Calculated properties

Crystal & System & Method & Remark & Result \\
\hline
COH adsorbed on Si-terminated t-WSi2(112) & - & RPBE//rev-vdW-DF2 & the same calculation in rev-vdW-DF2 missed its lab check & E_f [CH4(g)/H2O(g)/H2(g) reference] 2.46 eV \\
N2_i molecule in a-In-Ga-Zn-O at an In:Ga:Zn atomic ratio of 2:3:1 & void-adjacent site where it sits as molecular N2 in charge state 0, neither N bonded to a metal, EF at the CBM, relative to N2 gas & HISS & a learned potential made the glass; not checked against measurements; without dispersion; one site in one model; includes a lasting rearrangement of the glass & defect formation energy, q = 0 1.31 eV \\